Calculated properties

[r2SCAN] Br4 Cs2 Yb1 (I4/mmm, no. 139): V/N = 40.7 Å3/atom
[HSE06] Mg3 Rh4 W1(100) slab (I4/mmm, no. 139), 6.5 Å film (remark: doubtful: it includes the strain energy of another functional's geometry): surface formation energy = 1.96 J/m2
[SevenNet-0 (machine-learned potential)] C2 Mo1 Nb2 Ta1 (P3m1, no. 156), Ta-site Mn, 1 in 4: ΔE_sub = 1.72 eV
[r²SCAN+rVV10] As1 S2 Tl1 (P-1, no. 2), two-dimensional (2D) nanosheet, 1 layer: cleavage energy Ecl = 0.41 J/m2
[HSE06] Cu2 La1 Sb1 Sn1, film with its surfaces parallel to the (110) planes, about 9 Å thick ({100} on the underlying tetragonal axes): calculated band gap = 0.00 eV
[PBEsol] In8 Ir1 La2 (P4/mmm, no. 123), neutral antisite In on the La sublattice, 33-atom cell: electronic DOS in a window of about ±0.4 eV centered on the Fermi energy = 0.432 states/eV per atom
[HISS] Ga5 Rh2 (P-1, no. 2), neutral antisite Rh on the Ga sublattice (12-fold site), 28-atom cell: electronic DOS in a window of about ±0.4 eV centered on the Fermi energy = 0.189 states/eV per atom
[HSE12s] Au3 In3 Pd1 Sn2 (P3m1, no. 156): electronic DOS in a window of about ±0.4 eV centered on the Fermi energy = 0.297 states/eV per atom
[PBEsol] 4H-Ag (P63/mmc): electronic DOS in a window of about ±0.4 eV centered on the Fermi energy = 0.278 states/eV per atom
[GAM] zinc tungsten oxide, film with its surfaces parallel to the (001) planes, about 8 Å thick ({101} on the underlying tetragonal axes), with S for the outermost O: E_vac − E_VBM = 6.69 eV
[MACE-MPA-0 (machine-learned potential)] D024 TiPt3 (P63/mmc), Li substituting for Pt (site 2 of 2), 1 in 24: ΔE_sub = 0.28 eV
[rVV10] S2 Se2 Sn1 W1 (P-6m2, no. 187), Sn-site In, 1 in 4 (remark: doubtful: it relaxed to a cell whose proportions differ from the given one's by over 8%): electronic DOS in a window of about ±0.4 eV centered on the Fermi energy = 0.387 states/eV per atom